Ba₂ZrTiO₆ in Fm-3m
functional: DFT-r2SCAN
calculated least direct gap: 2.81 eV

BaTi₃S₆ in P-31m
functional: DFT-PBE
density: 3.31 g/cm³
energy above competing phases: 4 meV/atom
cohesive energy: 5.19 eV/atom
states at Fermi level: 0.55 per eV per atom